Calculated properties

We ran GGA-PBEsol on the Si impurity on the (0001) surface of Ru (ruthenium) (space group P6_3/mmc) (dense-packed B step with triangular microfacets, non-reconstructed (01-19) vicinal with an A-B-A-B step sequence and 10.5 Å mean step spacing, hcp-site Si_ad on the terrace, one every 8.1 Å of step) (remark: converged only to about 0.04 eV) and found that its change in the work function from the clean surface's is -0.03 eV.
When atomic F_ads on the (111) face of Cu (copper) (space group Fm-3m) (F in a mid-terrace hcp site on unreconstructed vicinal (332), coordinated to 3 terrace Cu, close-packed B-type steps (triangular microfacet), terrace width 11.7 Å, one F per 7.6 Å of step) is calculated with GGA-PBEsol (remark: converged only to about 0.04 eV), the change in the work function from the clean surface's is 0.19 eV.